Calculated properties

When gaseous BrCN (name: cyanogen bromide) is calculated with ωB97M-V//ωB97X-D3(BJ) (remark: not checked against measurements), the adiabatic electron affinity (AEA) is 1.37 eV. We ran r2SCAN+rVV10//rev-vdW-DF2 on HCOO overlayer on Mo(321) (periodic surface cell of 1.11 square nanometres) and found that its integral formation energy per adsorbate at 10.8 nm⁻² coverage, vs. H<sub>2</sub>O(g), CH<sub>4</sub>(g) and H<sub>2</sub>(g) is 0.70 eV and its integral formation energy per adsorbate at 11.7 nm⁻² coverage, vs. H<sub>2</sub>O(g), CH<sub>4</sub>(g) and H<sub>2</sub>(g) is 0.88 eV. When B on C's site at the 30° Shockley partial in C [Fd-3m] (Burgers vector 1/6⟨112⟩, line along ⟨110⟩, glide plane (111), core structure: glide set, with its core atoms paired along the line, one defect per 10.1 Å of line) is calculated with DFT-r2SCAN (remark: this method missed its lab check in Si), the binding energy to the dislocation in charge state -1 (positive = attractive) is 0.54 eV. When the gas-phase ion-pair formation e⁻ + AlMe(OH)2 → AlMe(OH)⁺ + OH⁻ + e⁻ is calculated with ωB97M-V//ωB97X-D3(BJ) (remark: not checked against measurements), the minimum energy thermochemically required for the reaction at 0 K is 10.34 eV. We ran B2GP-PLYP-D3(BJ)//ωB97X-D3(BJ) on the gas-phase dissociative ionization e⁻ + RhCp(NH3) → Rh(NH3)⁺ + Cp + 2 e⁻ (remark: not checked against measurements) and found that its minimum energy thermochemically required for the reaction at 0 K is 9.50 eV. We ran r2SCAN+rVV10 on one NH3 molecule in hydrogenated amorphous SiCN with 21 atomic percent hydrogen (simulated as Si<sub>46</sub>N<sub>32</sub>C<sub>26</sub>H<sub>28</sub>) (energetically preferred site in one glass model, centered 2.33 Å from the nearest atom of the unperturbed network, closest approach N–H at 2.18 Å, guest at rest) (remark: the glass is a bond-switching model; for the intact gas, which may also react with the glass) and found that its harmonic vibrational frequency of the guest's highest mode with the glass atoms frozen is 3530 1/cm, its 2nd highest harmonic frequency of the guest (host atoms fixed) is 3510 1/cm, its 3rd highest harmonic normal-mode frequency of the gas species with the glass network fixed is 3410 1/cm, its ω<sub>harm</sub> of the guest (4th highest mode, fixed host) is 1640 1/cm, its ω<sub>harm</sub> of the guest (5th highest mode, fixed host) is 1630 1/cm and its ω<sub>harm</sub> of the guest (6th highest mode, fixed host) is 1110 1/cm. We ran rev-vdW-DF2//r2SCAN+rVV10 on the reaction O-H* + MoCp2H2 → O-MoH2(C5H5)* + CpH (MoCp2H2 = bis(cyclopentadienyl)dihydridomolybdenum) on TiN(111) ending in a complete oxygen layer at the would-be nitrogen sites, with every third O atom bonded to H (0.93 nm² periodic slab model) (remark: r2SCAN+rVV10 missed its lab check on barriers; a higher saddle may lie on the way; a lower path may exist) and found that its activation barrier relative to the adsorbed state is 2.41 eV and its energy of the transition state with respect to the separated reactants is 1.43 eV. We ran HSE06 on r2SCAN geometries on an O atom (bonded to 3 In at 2.05 to 2.20 Å) in a-InZnO (In:Zn = 1:1) (quenched, defect-free, sample ID 2) (remark: such values missed their lab check; a learned potential made the glass) and found that its C_Q (e²qQ/h) of ¹⁷O is 4.16 MHz. We ran HSE06//r2SCAN+rVV10 on the removal of one surface atom as Si(g) on 4H-SiC(0001), with one H on each top Si atom, after adsorbing 6.1 O per nm² (0.98 nm² cell) (remark: not checked against measurements; a rebuilt layer, which a real surface needn't reach; an upper bound; on the hexagonally stacked one of this polytype's two terraces; this coverage is unstable against its neighbours, or a lower structure was missed) and found that its lowest removal energy found among the sites, with any ligands supplied by the surface is 11.19 eV. We ran HSE06-D3(BJ)//r2SCAN+rVV10 on the reaction O-H* + MoO2Cl2 → O-MoO2Cl* + HCl at a full inhibitor layer of butylamine (bound by BuNH2 + OH* → C4H10N* + H2O; 3.6 per nm²), less one molecule per cell, on amorphous Al2O3 with 7.2 OH per nm² (1.11 nm² cell) (remark: not checked against measurements; an unconfirmed saddle; one patch of a glass that a learned potential made; the slab has a lower form) and found that its energy of the transition state with respect to the separated reactants is -0.70 eV and its activation barrier relative to the adsorbed state is 0.63 eV. We ran r2SCAN with semicore states on a Ga atom (bonded to 5 O at 1.90 to 2.00 Å) in amorphous Ga<sub>2</sub>O<sub>3</sub> (a-Ga<sub>2</sub>O<sub>3</sub>) (quenched, defect-free, sample ID 3) (remark: such values missed their lab check; a learned potential made the glass) and found that its C_Q(⁷¹Ga) is 14.3 MHz. When the gas-phase reaction GeH3(NEt2) → GeH3 + NEt2 is calculated with a collision-limit estimate on CCSD(T)//PBE0-D3(BJ) (remark: not checked against measurements), the upper limit of log10 k∞ (k∞ in s⁻¹) at 200 °C is -14.0, the upper limit of log10 k∞ (k∞ in s⁻¹) at 300 °C is -8.3 and the upper limit of log10 k∞ (k∞ in s⁻¹) at 400 °C is -4.4. We ran DFT-r2SCAN on a 180° wall with an (100) wall plane in the polar o-phase (Pca2_1) of ZrO<sub>2</sub> (0% a-axis and -3% b-axis strain transverse to the polar axis, tetragonal pattern maintained, polar layers half a cell out of registry) (remark: not checked against measurements) and found that its domain-wall energy is 439.8 mJ/m², its wall-migration barrier for the entire wall advancing one step, each O staying in its own cation tetrahedron is 10.2 mJ/m² and its polarization jump across the domain wall, O kept within its cation tetrahedron is 116.6 μC/cm2. We ran DFT-r2SCAN on a self-supporting film (orientation (110), thickness 0.57 nm) of tetragonal Al<sub>2</sub>Cu [I4/mcm] (5 atomic layers, symmetric Al termination, as-cut d<sub>12</sub> = 1.35 Å to the subsurface Al layer, T = 300 K, I ∥ [001]) (remark: not checked against measurements) and found that its ballistic-limit G/W (chemical potential shift Δμ = -0.2 eV) is 4.29 G₀/nm, its ballistic-limit G/W (chemical potential shift Δμ = -0.1 eV) is 4.92 G₀/nm, its ballistic-limit G/W (chemical potential shift Δμ = +0.1 eV) is 6.39 G₀/nm and its ballistic-limit G/W (chemical potential shift Δμ = +0.2 eV) is 6.72 G₀/nm. We ran HISS on substitutional N at the O site in a-InGaZnO with In:Ga:Zn = 1:1:4 (O site originally coordinated by two Zn at 1.90 and 1.91 Å and one In at 2.07 Å) (remark: a learned potential made the glass; not checked against measurements, and a related check on crystals missed; a single hole may be bound too weakly; one site in one model; may include the glass's own relaxation; includes a lasting rearrangement of the glass) and found that its donor ionization energy (+1/0) is 1.79 eV and its (+1/0) level relative to the valence band maximum is 1.52 eV. When epitaxial Nb strained to the in-plane lattice of Rh(100) is calculated with r2SCAN+rVV10, the lattice mismatch strain with respect to the film's own bcc (100) (positive for a film in tension) is -18.7 % and the film strain from lattice misfit, fcc (100) at the same volume per atom as the unstrained state (positive for tension) is -8.7 %. When AlI<sub>2</sub> on the Al-terminated (100) surface of RuAl is calculated with RPBE//rev-vdW-DF2 (remark: the same calculation in rev-vdW-DF2 missed its lab check), the formation energy referenced to solid Al and gas-phase HI and H<sub>2</sub> is -2.59 eV. When Au at the Hf position in m-HfO<sub>2</sub> (most favourable atomic arrangement for each defect charge) is calculated with DFT-HSE06 (remark: the supercell may bias an open shell's anisotropy; not checked against measurements), the ΔE<sub>form</sub> at ε<sub>vol</sub> = -1.5% (hydrostatic), q = +2, E<sub>F</sub> at VBM is -4 meV, the ΔE<sub>form</sub> at ε<sub>vol</sub> = +1.5% (hydrostatic), q = +2, E<sub>F</sub> at VBM is -40 meV, the change in defect formation energy at -2% biaxial strain in the (001) plane for charge state +2, with the Fermi level at the VBM is -283 meV, the change in defect formation energy at +2% biaxial strain in the (001) plane for charge state +2, with the Fermi level at the VBM is 77 meV, the strain-induced shift in formation energy for charge state q = +2 with E<sub>F</sub> at the valence band maximum, uniaxial stress along [100], ε = -1% is -67 meV and the strain-induced shift in formation energy for charge state q = +2 with E<sub>F</sub> at the valence band maximum, uniaxial stress along [100], ε = +1% is 56 meV. We ran r2SCAN-D4//ωB97X-D3(BJ) on the gas-phase dissociative ionization e⁻ + GeF2(OH)2 → GeF2(OH) + OH⁺ + 2 e⁻ (remark: not checked against measurements) and found that its minimum energy thermochemically required for the reaction at 0 K is 17.22 eV. We ran RPBE//rev-vdW-DF2 on Ir(C2H4)Cp adsorbed on Ir(111) (remark: the same calculation in rev-vdW-DF2 missed its lab check) and found that its formation energy referenced to solid Ir and gas-phase CH<sub>4</sub> and H<sub>2</sub> is 8.68 eV. We ran HSE06-D3//r2SCAN+rVV10 on SiH<sub>4</sub> adsorbed on Si(111)-(1×1)-Cl with monolayer Cl termination of the top Si atoms (molecularly adsorbed at 0.87 per nm²) (remark: not checked against measurements) and found that its adsorption energy E<sub>ads</sub> (negative = exothermic) is -0.18 eV. We ran DFT-PBEsol on interstitial O at the (10-12) twin boundary in WC-type TaN (one solute atom per 0.69 nm²) (remark: not checked against measurements) and found that its Rice-Wang change in work of separation per solute atom, solute left in its as-cleaved position (negative if embrittling) is -2.09 eV. We ran CCSD(T)//ωB97X-D3(BJ) on the gas-phase ion-pair formation e⁻ + LaEtCl2 → LaEtCl⁺ + Cl⁻ + e⁻ (remark: not checked against measurements) and found that its minimum energy thermochemically required for the reaction at 0 K is 7.08 eV. We ran rev-vdW-DF2//r2SCAN+rVV10 on the reaction O-[C3H9Si]* + MoOF4 → O-MoOF3* + [C3H9Si]F at a full inhibitor layer of (dimethylamino)trimethylsilane (bound by SiMe3(NMe2) + H* → SiC3H9* + C2H7N; 2.8 per nm²), less one molecule per cell, on a-SiO<sub>2</sub> with a surface OH coverage of 4.1 per nm² (1.45 nm² periodic slab model) (remark: not checked against measurements; one patch of a glass that a learned potential made; the slab has a lower form) and found that its energy of the transition state with respect to the separated reactants is 1.04 eV, its activation barrier relative to the adsorbed state is 1.67 eV, its energy of the adsorbed products relative to the separated reactants is -0.53 eV and its ΔE<sub>rxn</sub> (separated reactants → separated products) is -0.30 eV. When F at the P position in zinc-blende AlP (+2 charge state, F displaced from the lattice site on relaxation, without phonon–carrier scattering) is calculated with HSE06 (partly with r2SCAN force constants) + T-matrix and Boltzmann transport (remark: the same calculation in r2SCAN missed its lab check on dopants that give free carriers; the defect's scattering is probably a little low), the defect concentration giving Δκ<sub>L</sub>/κ<sub>L</sub>,0 = −10% at 300 K is 4.2e+18 per cm³ and the defect concentration giving Δκ<sub>L</sub>/κ<sub>L</sub>,0 = −50% at 300 K is 5.3e+19 per cm³. When a (101) slab of tetragonal MoSi<sub>2</sub> [I4/mmm] (outer planes as cut: Si/Mo/Si/Si at depths of 0.0/1.0/2.0/3.0 Å, axes: 3.2 × 3.2 × 7.9 Å) is calculated with RPBE//rev-vdW-DF2 (remark: not checked against measurements), the work function is 4.89 eV. Experimentally, MoSi2 (I4/mmm) has a work function of 4.73 eV. When an Cu atom dissolved interstitially in amorphous HfAl<sub>2</sub>O<sub>5</sub> (averaged over cells with only the lowest-energy site of each counted) is calculated with DFT-r2SCAN (remark: not checked against measurements; a learned potential made the glass), the (+2/+1) level relative to the valence band maximum is 1.46 eV. We ran DFT-r2SCAN on an In atom (bonded to 5 O at 2.03 to 2.27 Å) in amorphous In-Ga-Zn oxide (In:Ga:Zn = 3:2:1) (defect-free, quenched sample 2) (remark: such values missed their lab check, which had only other elements; a learned potential made the glass) and found that its C_Q(¹¹⁵In) is 125 MHz and its electric field gradient asymmetry parameter is 0.83. When a Ga atom (bonded to 4 O; 3.63 Å from the defect) at an O vacancy (charge 0; the missing O was bonded to 1 In and 2 Ga; nearest metals Ga at 1.7 Å, In at 1.9 Å, Ga at 2.4 Å, In at 3.3 Å and Ga at 3.4 Å) in InGaZnO<sub>4</sub> quenched into the amorphous state at 3 K ps⁻¹ is calculated with DFT-r2SCAN (remark: such values missed their lab check; a learned potential made the glass), the C_Q(⁷¹Ga) is 18.0 MHz and the electric field gradient asymmetry parameter is 0.60. When the surface step NH<sub>3</sub>* + Cl* ⟶ NH<sub>2</sub>* + HCl* on NbSi<sub>2</sub>(10-12) terminated by Si is calculated with RPBE//rev-vdW-DF2, the E<sub>a</sub> relative to separately adsorbed reactants is 1.27 eV. We ran LDA on r2SCAN geometries on the γ-line for a rigid shift of 1/2[1-10] on the (111) plane of cubic BN [F-43m] (shuffle set, ε<sub>xx</sub> = ε<sub>yy</sub> = +2% with x and y in the slip plane) (remark: not checked against measurements) and found that its γ<sub>usf</sub>, relaxed parallel as well as perpendicular to the slip plane is 6847 mJ/m². When 3C-SiC (F-43m) with In on 3.12% of the Si sites (1.5×10²¹ cm⁻³) (periodic array of neutral dopants, at the undoped r2SCAN lattice, no spin-orbit coupling) is calculated with HSE06 on r2SCAN geometries (remark: not checked against measurements; its carriers are neither clearly free nor bound), the shift of the conduction band minimum on doping, referenced to the host atomic cores is 0.105 eV, the conduction-band-edge spectral weight after doping is 96 %, the In character at the bottom of the conduction band is 3.2 % and the exchange splitting of the conduction band minimum (minority minus majority spin) is 0.005 eV.